Simulation summary

Crystal; Symmetry; System; Functional; Remark; Result; observed
tetragonal Ga₅Ni₄Ru(110) surface; P4/mmm; 8.3 Å thick layer; PBEsol; -; density of states within about 0.2 eV of the Fermi level 0.609 states/eV per atom; -
Hf4TiC5; I4/m; (100) surface, 10.8 Å film; r2SCAN; -; density of states within about 0.2 eV of the Fermi level 0.177 states/eV per atom; -
tetragonal Sc₃Y₂(110) surface; I4/mmm; 7.1 Å thick layer; PBEsol; -; density of states within about 0.2 eV of the Fermi level 2.595 states/eV per atom; -
tetragonal NiRuY₂(110) surface; P4/mmm; 9.5 Å thick layer; r2SCAN; doubtful; density of states within about 0.2 eV of the Fermi level 0.784 states/eV per atom; -
Sc2MnGe2; P4/mbm; (100) surface, 6.5 Å film; PBEsol; not the ground state; "density of states within about 0.2 eV of the Fermi level 0.920 states/eV per atom; largest spin moment on one atom 3.380 μB"; -
ZrPd2Cu; I4/mmm; -; r²SCAN+rVV10; -; "density of states within about 0.2 eV of the Fermi level 0.378 states/eV per atom; mean Fermi velocity 5.363 10⁵ m/s"; -
rhombohedral HfMgSn₂(10-10) surface; R-3m; 3.8 Å thick layer; r2SCAN; doubtful; density of states within about 0.2 eV of the Fermi level 0.702 states/eV per atom; -
monoclinic AuIn₃Sr₂; Cm; -; PBEsol; -; "density of states within about 0.2 eV of the Fermi level 0.488 states/eV per atom; shear modulus (Hill average) 24.00 GPa; Young's modulus (Hill average) 61.61 GPa; Poisson's ratio (Hill average) 0.283; longitudinal speed of sound in a polycrystal 3.299 km/s; transverse speed of sound in a polycrystal 1.814 km/s"; -
orthorhombic AuPd₄Sc(100) surface; Cmmm; 6.0 Å thick layer; r2SCAN; -; density of states within about 0.2 eV of the Fermi level 0.444 states/eV per atom; -
IrPt4Pd3; I4/mmm; (100) surface, 3.9 Å film; HSE06; doubtful; density of states within about 0.2 eV of the Fermi level 0.983 states/eV per atom; -
hexagonal Rh₃Ru₄(0001) surface; P6₃/m; 10.7 Å thick layer; PBEsol; -; density of states within about 0.2 eV of the Fermi level 1.313 states/eV per atom; -
tetragonal Al₄ScY₃; P4/mmm; -; r2SCAN; -; density of states within about 0.2 eV of the Fermi level 0.344 states/eV per atom; -
tetra-auricupride (AuCu); -; (101) facet, 19.9 Å thick layer; r2SCAN; -; density of states within about 0.2 eV of the Fermi level 0.280 states/eV per atom; -
tetragonal InTa₄(001) surface; I4/m; 5.2 Å thick layer; HSE06; doubtful; density of states within about 0.2 eV of the Fermi level 0.669 states/eV per atom; -
rhombohedral Al₅Co₂; R-3m; -; PBEsol; -; "density of states within about 0.2 eV of the Fermi level 0.579 states/eV per atom; spin polarisation near the Fermi level -14.13 %; largest spin moment on one atom 0.567 μB"; -
trigonal Cu₅In₄Ni₃(10-10) surface; P-3m1; 3.7 Å thick layer; PBEsol; -; density of states within about 0.2 eV of the Fermi level 0.397 states/eV per atom; -
Hf5CN4; I4/mmm; (110) surface, 9.0 Å film; N12; -; density of states within about 0.2 eV of the Fermi level 0.261 states/eV per atom; -
L12 Ir₃Ti(111) surface; Pm-3m; 11.1 Å thick layer; OFR2; -; density of states within about 0.2 eV of the Fermi level 0.995 states/eV per atom; -
hexagonal NiSiTi; P-62m; -; HSE06; -; density of states within about 0.2 eV of the Fermi level 0.387 states/eV per atom; -
RuPt2; I4/mmm; (001) surface, 17.5 Å film; r2SCAN; -; density of states within about 0.2 eV of the Fermi level 1.262 states/eV per atom; -
tetragonal Ga₃NiSr(100) surface; I4mm; 4.3 Å thick layer; PBEsol; -; density of states within about 0.2 eV of the Fermi level 0.714 states/eV per atom; -
Ruddlesden-Popper Sr3Fe2O6; I4/mmm; (101) surface, 7.5 Å film; PBEsol; not the ground state; "density of states within about 0.2 eV of the Fermi level 0.327 states/eV per atom; spin polarisation near the Fermi level -66.62 %; largest spin moment on one atom 3.464 μB"; -
rhombohedral OZr₃(10-10) surface; R-3c; 4.8 Å thick layer; PBEsol; -; density of states within about 0.2 eV of the Fermi level 0.956 states/eV per atom; -
tetragonal PSb₂Y₃(100) surface; I4/mmm; 10.5 Å thick layer; HSE06; doubtful; density of states within about 0.2 eV of the Fermi level 0.225 states/eV per atom; -
tetragonal MnTa₄; I4/m; -; PBEsol; -; "density of states within about 0.2 eV of the Fermi level 0.842 states/eV per atom; shear modulus (Hill average) 65.16 GPa; Young's modulus (Hill average) 178.1 GPa; elastic constant C11 298.6 GPa; elastic constant C12 176.3 GPa; elastic constant C13 182.1 GPa"; -
Ti3Mo2; -; (0001) film, about 9 Å thick ({111} on the underlying cubic axes), with Nb for the outermost Ti; WC; -; density of states within about 0.2 eV of the Fermi level 1.280 states/eV per atom; -
WRu2Ga; P4/mmm; (110) surface, 6.3 Å film; r²SCAN+SOC; -; density of states within about 0.2 eV of the Fermi level 0.855 states/eV per atom; -
Ga₃RhY₂; -; slab model of the (10-10) surface, ~14 Å thick, indexed on the ordered crystal's axes, outermost Ga replaced by In; HSEsol; -; density of states within about 0.2 eV of the Fermi level 0.337 states/eV per atom; -
orthorhombic MnNi₅(100) surface; Cmmm; 7.0 Å thick layer; r2SCAN; -; "density of states within about 0.2 eV of the Fermi level 0.877 states/eV per atom; largest spin moment on one atom 4.089 μB"; -
cubic InNiTiZn(110) surface; F-43m; 6.6 Å thick layer; WC; -; density of states within about 0.2 eV of the Fermi level 0.773 states/eV per atom; -
VPt3; Pm-3m; -; r2SCAN; -; "density of states within about 0.2 eV of the Fermi level 0.934 states/eV per atom; spin polarisation near the Fermi level 61.44 %; largest spin moment on one atom 1.736 μB"; VPt3 (phase not stated): ordered moment = 1 μB (for V, 1.7 K, atomically ordered)
ZrIn2; I41/amd; (001) surface, 13.6 Å film; r2SCAN; -; density of states within about 0.2 eV of the Fermi level 0.368 states/eV per atom; -